Calculated properties

r2SCAN+rVV10 predicts that the band of the bend of CH bonded to two C and Hf (mixed with the C-C stretch of CH bonded to two C and Hf; the 3rd highest in wavenumber of 5 such; 2 modes per cell) at the reacting site after the step O-Hf(C5H5)(NMe2)(OH)* + H2O → O-Hf(C5H5)(OH)2* + HNMe2 (earlier: HfCp(NMe2)3 binds at O-H and loses NMe2 as HNMe2, then H2O replaces the grafted group's NMe2 with OH, releasing HNMe2) on α-cristobalite SiO2(101) with 4.9 single silanols per nm² (1.6 nm² cell) (remark: not checked against measurements; the product may have lower forms) has an infrared intensity (per cell, field normal to the surface) of 6.7 km/mol.